Simulation summary

Task: estimate the r2SCAN on HSE06 geometries result for S_N-Ge_Al in aluminum nitride (charge -1, spin 1/2, about Cs symmetry, nucleus: Al with 4 N at 1.86 to 1.91 Å, 4.79 Å from the atom with the most spin, mean of 3 alike).
Answer: spin density integrated over the atom's Voronoi cell 0.005 electrons